DFT results

Compound	Space group	Theory	Remark	ΔE relative to the Pmm2 configuration [meV per atom]
Al2GaInN4	Pm, no. 6	DFT (LDA)	doubtful: it includes the strain energy of another functional's geometry	1.490